Calculated properties

WC gives Cd1 Mg1 O6 Zn4 in Pm a theoretical widest gap near the Fermi level of 0.673 eV and a theoretical gap between filled and empty levels of 0.673 eV.
HSE12 predicts that the neutral P self-interstitial (Pᵢ) in As1 B4 P1 Sb2 in Pmm2 (64-atom cell) (remark: doubtful: the k-mesh, or the interpolation on it, may be too coarse) has a theoretical widest gap near the Fermi level of 1.049 eV, a net spin moment of the cell of 1 μB and a largest spin moment on one atom of 0.028 μB.
r²SCAN gives Au2 Ga1 Mg1 (101̄0) in P6₃/mmc (11.4 Å film) a work function of 4.19 eV.
LDA predicts that Al1 Bi3 Cs3 Ga2 H3 in R3 (remark: doubtful: it includes the strain energy of another functional's geometry) has an energy of mixing from CsGaBiH and CsAlBiH in the P3m1 structure of 2.119 meV/atom.
PBEsol+DMFT gives As1 Fe3 (1 1 1) in Pm3̄m (8.3 Å film) a largest lasting moment of a d shell in the paramagnet of 1.969 μB, a largest instantaneous moment of a d shell of 2.429 μB and a mass enhancement of the quasiparticles of 4.721.
PBEsol predicts that Bi2 La1 Sb2 in Cmcm has a volume of 29.1 Å³/atom.
r²SCAN-L gives Au1 Pd4 Sn1 (1 1 0) in C2/m (14.2 Å film) a density of states within about 0.2 eV of the Fermi level of 0.446 states/eV per atom.
PBEsol+DMFT gives Ga2 Ti1 Zr2 (1 0 0) in P4/mbm (10.5 Å film) a largest lasting moment of a d shell in the paramagnet of 0.768 μB, a largest instantaneous moment of a d shell of 1.764 μB and a mass enhancement of the quasiparticles of 1.332.
PBEsol gives ordered Cd₀.₂Zn₀.₈O (1 0 0) in I4̄ (3.7 Å film) a theoretical smallest direct gap of 1.474 eV.
PET-MAD-S 1.6 (machine-learned potential) predicts that Mg2 Ti1 Zr2 in I4/mmm has a shear modulus (Hill average) of 19.26 GPa, a Young's modulus (Hill average) of 52.35 GPa, an elastic constant C11 of 106.8 GPa, an elastic constant C12 of 24.38 GPa, an elastic constant C13 of 55.42 GPa and an elastic constant C33 of 73.18 GPa.
PBEsol predicts that Pb2 U1 (1 0 0) in Cmmm (9.0 Å film) has a density of states within about 0.2 eV of the Fermi level of 1.791 states/eV per atom and a spin polarisation near the Fermi level of 9.42 %.
HSE06 predicts that the (100) surface of V2RhGa in I4/mmm (10.3 Å film) has a density of states within about 0.2 eV of the Fermi level of 0.494 states/eV per atom.
HSE06 predicts that Co1 Ge1 Sc1 in P6̄2m has a density of states within about 0.2 eV of the Fermi level of 0.244 states/eV per atom.
LDA gives Ag2SiS3 in Cmc21 a bulk modulus of 70 GPa.
PBEsol predicts that Ir2 Rh3 (0 1 0) in P2₁/m (3.8 Å film) has a density of states within about 0.2 eV of the Fermi level of 2.026 states/eV per atom.
r²SCAN gives As substituting for Si (next to 1 Hf, 5 Si, 1 Ta and 3 V) in HfTaVSi6 in P2 (1 in 24) a density of states within about 0.4 eV of the Fermi level of 0.282 states/eV per atom.
HSEsol gives perovskite BiInO₃ (0 1 0) in Pna2₁ (11.3 Å film) an electron affinity of 2.71 eV.
PET-OMAD-S (machine-learned potential) predicts that ordered CdS₀.₂₅Se₀.₅Te₀.₂₅ in I4̄2m has a formation energy of -0.53 eV/atom.
RS-DDH gives substitutional Cr on the Te site (Cr_Te) (site 3 of 3) in monoclinic As₂Te₃ (1 in 18) (remark: doubtful: the k-mesh, or the interpolation on it, may be too coarse) a net spin moment of the cell of 4 μB.
r²SCAN gives a 2D slab of Co1 Mn1 O4 in C2/m (2 layers) an electron affinity of 7.73 eV.
HSEsol predicts that Po substituting for Te in a sheet of TeSe2 (1 in 12) (remark: doubtful: the cells may differ in a second way, such as a distortion that only some of them made, so their differences needn't come from the stated change) has a theoretical widest gap near the Fermi level of 1.956 eV and a theoretical gap between filled and empty levels of 1.956 eV.
r²SCAN+rVV10 predicts that a sheet of NiS2 in P21/c (2 layers) has a cleavage energy of 0.48 J/m2.
r²SCAN predicts that substitutional Si on the Cu site (Si_Cu) in B2 PdCu (25% Si) has a density of states within about 0.4 eV of the Fermi level of 0.367 states/eV per atom.
rVV10 predicts that a neutral H interstitial in MnS2 in Pm (24-atom cell, Mn-rich) has a formation energy of 0.23 eV.
HSEsol predicts that Si1 Te1 in P3̄m1 (remark: doubtful) has a density of states within about 0.4 eV of the Fermi level of 0.131 states/eV per atom.
r²SCAN gives the (11-20) surface of LaAu2ZnAl2 in P-3m1 (4.4 Å film) a mean distance to the nearest neighbour of 2.709 Å, a distance between the film's outermost nuclei of 2.645 Å and a shortest distance between two atoms of 2.581 Å.
PBEsol predicts that substitutional Ag on the Hf site (Ag_Hf) in Ge1 Hf1 O4 in C2/c (1 in 4) (remark: doubtful: it relaxed to a cell whose proportions differ from the given one's by over 8%) has a net spin moment of the cell of 1 μB and a largest spin moment on one atom of 0.296 μB.
SCAN predicts that Al2 Ga2 La1 in I4/mmm has a density of states within about 0.4 eV of the Fermi level of 0.416 states/eV per atom.
HSE06 gives Ga2 N3 Sc1 (0 1 0) in Cmc2₁ (8.6 Å film) a theoretical smallest direct gap of 3.045 eV.
PBEsol predicts that the (11-20) surface of LaMnSbO6 in P312 (7.7 Å film) has an ionization energy of 5.75 eV.
PBEsol predicts that a neutral Ti-on-Al antisite defect (Ti_Al) (next to 2 Co and 6 Ni) in Al4 Co1 Ni4 Ti1 in P1 (30-atom cell, from the pure elements) has a formation energy of 0.31 eV.
r²SCAN+D3(BJ) predicts that a neutral S-on-Mo antisite defect (S_Mo) (next to 2 S and 4 Se) in ordered W₀.₂₅Mo₀.₇₅S₀.₇₅Se₁.₂₅ in Cm (24-atom cell) has a mean outward shift of the defect site's first shell of neighbours of 0.038 Å and a largest shift of a host atom of 0.189 Å.